Simulation summary

r2SCAN+D3(BJ) gives monoclinic Sc$_4$O$_4$IBr$_3$ (Cm, monoclinic) (remark: doubtful) an orientationally averaged effective hole mass (harmonic average) of 0.751 m₀.

PBEsol predicts that CsRbAu2Te2Se4 (C2) has an orientationally averaged effective hole mass (harmonic average) of 0.416 m₀, a shear modulus (VRH average) of 8.46 GPa, a Young's modulus (Voigt–Reuss–Hill average) of 21.99 GPa, a maximum zone-centre vibrational frequency of the computational cell of 230.2 cm^-1, a mixing energy relative to CsAuTeSe$_2$ and RbAuTeSe$_2$ in the C2/c structure of 1.970 meV/atom and a Poisson's ratio ν$_H$ in the Hill approximation of 0.299.

r²SCAN gives tetragonal KLiHgSe$_2$ (I$\bar{4}$m2, tetragonal) an orientationally averaged effective hole mass (harmonic average) of 0.324 m₀.

r2SCAN+D3(BJ)-ATM gives Mg3HfZr2Ir3Al3 (Imm2) (remark: doubtful) an orientationally averaged effective hole mass (harmonic average) of 0.608 m₀.

PBEsol predicts that KAlH2 (Cmcm) (remark: doubtful) has an orientationally averaged effective hole mass (harmonic average) of 0.327 m₀.

r²SCAN gives hexagonal CsPbSb (P6$_3$mc, hexagonal) an orientationally averaged effective hole mass (harmonic average) of 0.343 m₀.

TASK gives SrAlInSnO6 (R3) (remark: doubtful) an orientationally averaged effective hole mass (harmonic average) of 2.629 m₀.

HSE06 predicts that tetragonal Ba$_2$HFCl$_2$ (P$\bar{4}$m2, tetragonal) (remark: doubtful) has an orientationally averaged effective hole mass (harmonic average) of 3.752 m₀.

optB88-vdW predicts that rhombohedral Li$_2$MgZnN$_2$ (R3m, rhombohedral) has an orientationally averaged effective hole mass (harmonic average) of 0.444 m₀.

mBJ gives tetragonal Ag$_2$HgSiTe$_4$ (I$\bar{4}$2m, tetragonal) (remark: doubtful) an orientationally averaged effective hole mass (harmonic average) of 0.230 m₀.

MN15-L gives monoclinic KLiSnS$_2$ (C2/m, monoclinic) an orientationally averaged effective hole mass (harmonic average) of 1.817 m₀.

BEEF-vdW gives monoclinic HfZrPt$_2$S$_6$Se$_2$ (Cm, monoclinic) an orientationally averaged effective hole mass (harmonic average) of 2.153 m₀ and a mixing energy relative to ZrPtS$_3$Se and HfPtS$_3$Se in the P3m1 structure of 0.221 meV/atom.

LDA gives tetragonal La$_2$Hf$_2$O$_5$Se$_2$ (I4/mmm, tetragonal) an orientationally averaged effective hole mass (harmonic average) of 0.516 m₀.

LDA predicts that rhombohedral ScHBrI (R3m, rhombohedral) has an orientationally averaged effective hole mass (harmonic average) of 0.897 m₀, a shear modulus (VRH average) of 22.67 GPa, a Young's modulus (Voigt–Reuss–Hill average) of 56.40 GPa, a C11 of 122.2 GPa and a C12 of 29.44 GPa.

LDA+U predicts that trigonal LuGeTe$_3$ (P$\bar{3}$1m, trigonal) has an orientationally averaged effective hole mass (harmonic average) of 0.269 m₀.

r2SCAN+D4 gives K4H2ClBr (P2/m) (remark: doubtful) an orientationally averaged effective hole mass (harmonic average) of 3.630 m₀.

PBEsol predicts that triclinic KAgCaSeS (P$\bar{1}$, triclinic) has an orientationally averaged effective hole mass (harmonic average) of 2.015 m₀, a shear modulus (VRH average) of 8.60 GPa, a Young's modulus (Voigt–Reuss–Hill average) of 22.22 GPa, a Poisson's ratio ν$_H$ in the Hill approximation of 0.291 and a polycrystalline longitudinal elastic wave velocity v$_l$ of 2.942 km/s.

PBEsol gives rhombohedral Sc$_2$InBN$_4$ (R3m, rhombohedral) an orientationally averaged effective hole mass (harmonic average) of 0.579 m₀.

r2SCAN+D3(BJ) predicts that triclinic In$_2$SnSi$_3$O$_{11}$ (P1, triclinic) (remark: doubtful) has an orientationally averaged effective hole mass (harmonic average) of 5.279 m₀.

rVV10 predicts that orthorhombic NaZnCl$_3$ (Cmc2$_1$, orthorhombic) has an orientationally averaged effective hole mass (harmonic average) of 1.430 m₀, a shear modulus (VRH average) of 6.22 GPa, a Young's modulus (Voigt–Reuss–Hill average) of 16.85 GPa and a Poisson's ratio ν$_H$ in the Hill approximation of 0.353.

HISS gives MgCuInS3 (Cm) (remark: doubtful) an orientationally averaged effective hole mass (harmonic average) of 0.636 m₀.

r²SCAN predicts that rhombohedral ScIn$_3$GaN$_5$ (R3m, rhombohedral) has an orientationally averaged effective hole mass (harmonic average) of 0.573 m₀.

PBEsol+D3 predicts that trigonal Be$_3$Zn$_3$S$_4$Te$_2$ (P3m1, trigonal) has an orientationally averaged effective hole mass (harmonic average) of 0.351 m₀.

TPSS gives orthorhombic Pb$_6$S$_2$Te$_3$Se (Amm2, orthorhombic) an orientationally averaged effective hole mass (harmonic average) of 0.154 m₀.